Compound, Symmetry, System, Theory, Work function [eV]
EuGa4, I4/mmm, (101) surface, DFT-r2SCAN, 3.18
Al2Au7Li(114) surface, I4/mmm, -, DFT-r2SCAN, 4.70